Calculated properties

rhombohedral InBP2 (space group R3m), +2.4% strain along [1-100], no Poisson relaxation | DFT-r2SCAN | mean distance to the nearest neighbour: 2.134 Å | shortest distance from P to its first shell of neighbours: 1.942 Å | longest distance from P to its first shell of neighbours: 2.283 Å
tetragonal MoO2, under +1.2% shear between [110] and [001] | DFT-r2SCAN | mean distance to the nearest neighbour: 1.998 Å | shortest distance from O to its first shell of neighbours: 1.998 Å | longest distance from O to its first shell of neighbours: 2.050 Å
NbPt3 (space group Pm-3m), +1% biaxial strain in the (001) plane, other dimensions held | DFT-r2SCAN | mean distance to the nearest neighbour: 2.824 Å | shortest distance from Nb to its first shell of neighbours: 2.824 Å | longest distance from Nb to its first shell of neighbours: 2.838 Å
monoclinic Pd5Ge (palladium germanide) (space group C2/m), with the lattice vectors of Cu5Ge | DFT-r2SCAN | mean distance to the nearest neighbour: 2.539 Å | mean distance from the Pd site to its 12 nearest neighbours: 2.574 Å
HfTiSe2Te2 (space group Pm), +1.5% biaxial strain in the (100) plane, other dimensions held | r²SCAN+D3(BJ) | mean distance to the nearest neighbour: 2.666 Å | shortest distance from Te to its first shell of neighbours: 2.803 Å | longest distance from Te to its first shell of neighbours: 2.890 Å
tetragonal La-Au-Cu compound La3AuCu2 (space group P4/mmm), with the lattice vectors of La3AuZn2 | DFT-r2SCAN | mean distance to the nearest neighbour: 3.245 Å | mean distance from the Cu site to its 14 nearest neighbours: 3.458 Å
trigonal Li2HfCl6 (lithium hafnium chloride) (space group P-31m), with the lattice vectors of Li2HfBr6 | HSE06+D3 | mean distance to the nearest neighbour: 2.508 Å | mean distance from the Cl site to its 3 nearest neighbours: 2.604 Å
Sn2Ge7Si3 (space group P3m1), +4.5% shear strain between [1-100] and [11-20] | DFT-r2SCAN | mean distance to the nearest neighbour: 2.448 Å | shortest distance from Si to its first shell of neighbours: 2.362 Å | longest distance from Si to its first shell of neighbours: 2.550 Å
trigonal NiS2 (nickel sulfide) (space group P-3m1), with the lattice vectors of NiSe2 | r²SCAN+rVV10 | mean distance to the nearest neighbour: 2.322 Å | mean distance from the S site to its 3 nearest neighbours: 2.322 Å
monoclinic KGaBr3 (potassium gallium bromide) (space group C2/m), with the lattice vectors of RbGaBr3 | DFT-r2SCAN | mean distance to the nearest neighbour: 2.612 Å | mean distance from the K site to its 9 nearest neighbours: 3.691 Å
ScAlF6 (space group Fm-3m), on the lattice of YAlF6 | DFT-r2SCAN | mean distance to the nearest neighbour: 1.902 Å | mean distance from the Sc site to its 6 nearest neighbours: 2.101 Å
monoclinic Ag2ZnSiSTe3 (space group Cm), with the lattice vectors of Ag2CdSiSTe3 | DFT-r2SCAN | mean distance to the nearest neighbour: 2.473 Å | mean distance from the Zn site to its 4 nearest neighbours: 2.700 Å
orthorhombic InAl3P3As (space group Pmm2), +1.5% biaxial strain in (001), no Poisson relaxation | DFT-r2SCAN | mean distance to the nearest neighbour: 2.437 Å | shortest distance from In to its first shell of neighbours: 2.554 Å | longest distance from In to its first shell of neighbours: 2.556 Å
BaPd2P4 (space group I4/mmm), on the lattice of BaNi2P4 | DFT-r2SCAN | mean distance to the nearest neighbour: 2.322 Å | mean distance from the Pd site to its 4 nearest neighbours: 2.284 Å
monoclinic In2O3 (indium oxide) (space group C2/m), with the lattice vectors of Y2O3 | DFT-r2SCAN | mean distance to the nearest neighbour: 2.174 Å | mean distance from the In site to its first shell of neighbours: 2.348 Å
tetragonal BeMg4Se5 (beryllium magnesium selenide) (space group I-4), with the lattice vectors of BeCd4Se5 | DFT-r2SCAN | mean distance to the nearest neighbour: 2.470 Å | mean distance from the Mg site to its 4 nearest neighbours: 2.631 Å
tetragonal W2IrNiCu2Al2 (space group P-4m2), with the lattice vectors of Ti2IrNiCu2Al2 | DFT-r2SCAN | mean distance to the nearest neighbour: 2.573 Å | mean distance from the W site to its 14 nearest neighbours: 2.766 Å
rhombohedral MgCd3SeTe3 (space group R3m), under +3.6% shear between [11-20] and [0001] | DFT-HSE06 | mean distance to the nearest neighbour: 2.757 Å | shortest distance from Cd to its first shell of neighbours: 2.669 Å | longest distance from Cd to its first shell of neighbours: 2.839 Å
cubic Cs2NaGaBr6 (cesium sodium gallium bromide) (space group Fm-3m), with the lattice vectors of Cs2NaInBr6 | DFT-r2SCAN | mean distance to the nearest neighbour: 2.894 Å | mean distance from the Ga site to its 6 nearest neighbours: 2.573 Å
rhombohedral SrCaPI (space group R3m), with the lattice vectors of SrCaAsI | DFT-r2SCAN | mean distance to the nearest neighbour: 3.094 Å | mean distance from the P site to its 6 nearest neighbours: 2.980 Å
HGaO2 (space group P1), on the lattice of HFeO2 | r²SCAN+rVV10 | mean distance to the nearest neighbour: 1.469 Å | mean distance from the Ga site to its 6 nearest neighbours: 2.002 Å
monoclinic ZrNbSi2O7 (space group C2), with the lattice vectors of ZrVSi2O7 | DFT-r2SCAN | mean distance to the nearest neighbour: 1.689 Å | mean distance from the Nb site to its 6 nearest neighbours: 2.135 Å
monoclinic KSnHI2 (space group P21/m), with the lattice vectors of KSnFI2 | rVV10 | mean distance to the nearest neighbour: 2.611 Å | mean distance from the H site to its first shell of neighbours: 1.883 Å
tetragonal La2Pd2O5 (lanthanum palladium oxide) (space group P42/m), under +1.5% shear between [001] and [110] | DFT-r2SCAN | mean distance to the nearest neighbour: 2.144 Å | shortest distance from O to its first shell of neighbours: 2.029 Å | longest distance from O to its first shell of neighbours: 2.375 Å
tetragonal Zr2TiVN4 (zirconium titanium vanadium nitride) (space group I4/mmm), with the lattice vectors of Zr2TiNbN4 | DFT-PBEsol | mean distance to the nearest neighbour: 2.213 Å | mean distance from the V site to its 6 nearest neighbours: 2.220 Å
tetragonal AuGaSe2 (gold gallium selenide) (space group P42/m), +2% biaxial strain in (110), no Poisson relaxation | DFT-HSE06 | mean distance to the nearest neighbour: 2.432 Å | shortest distance from Se to its first shell of neighbours: 2.422 Å | longest distance from Se to its first shell of neighbours: 2.455 Å
Sr2AlO3H (space group I4mm), +3% biaxial strain in the (110) plane, other dimensions held | DFT-r2SCAN | mean distance to the nearest neighbour: 2.165 Å | shortest distance from Sr to its first shell of neighbours: 2.543 Å | longest distance from Sr to its first shell of neighbours: 2.781 Å
trigonal MgZn5O6 (magnesium zinc oxide) (space group P-3m1), +1% strain along [0001], no Poisson relaxation | DFT-r2SCAN | mean distance to the nearest neighbour: 2.132 Å | shortest distance from O to its first shell of neighbours: 2.110 Å | longest distance from O to its first shell of neighbours: 2.148 Å
rhombohedral MgTiO3 (magnesium titanium oxide) (space group R3c), with the lattice vectors of MgSnO3 | DFT-r2SCAN | mean distance to the nearest neighbour: 1.923 Å | mean distance from the Ti site to its 6 nearest neighbours: 2.050 Å
tetragonal GeSi5C6 (space group P-4m2), with the lattice vectors of SnSi5C6 | DFT-r2SCAN | mean distance to the nearest neighbour: 1.929 Å | mean distance from the Ge site to its 4 nearest neighbours: 1.989 Å
tetragonal Ca-Au compound Ca2Au (space group I4/mmm), with the lattice vectors of Ca2Rh | DFT-r2SCAN | mean distance to the nearest neighbour: 3.033 Å | mean distance from the Au site to its 8 nearest neighbours: 3.033 Å
trigonal Hf2SSe2Te (space group P3m1), +1.5% strain along [11-20], no Poisson relaxation | r²SCAN+D3(BJ) | mean distance to the nearest neighbour: 2.660 Å | shortest distance from Se to its first shell of neighbours: 2.647 Å | longest distance from Se to its first shell of neighbours: 2.698 Å